DFT results

Zn6CuHf2 (0001) in P-3m1, 11.1 Å thick | r²SCAN | density of states within about 0.2 eV of the Fermi energy: 0.801 states/eV per atom
Mo6Nb in R-3 | r²SCAN+SOC | density of states within about 0.2 eV of the Fermi energy: 0.494 states/eV per atom